DFT results

Formula & Case & Functional & Remark & Net s spin on the atom (in its PAW sphere) [electrons] & Net p spin on the atom (in its PAW sphere) [electrons] & Net d spin on the atom (in its PAW sphere) [electrons] \\
\hline
am-InGaZnO$_4$ & In atom (neighbours O at 2.11, 2.15, 2.17, 2.17, 2.21 and 2.34 Å; nearest metal Zn at 3.06 Å; 5.49 Å from the defect) at an O vacancy holding one H (charge 0; as H on metal; the missing O was bonded to 1 In and 3 Zn; nearest metals In at 1.6 Å, Zn at 2.2 Å, Zn at 2.3 Å, Zn at 3.0 Å and In at 3.2 Å) & HSE06 on r2SCAN geometries & a learned potential made the glass; it may ionize in a larger cell; this form is never the stable one in HSE06 & 0.007 & 0.004 & 0.001 \\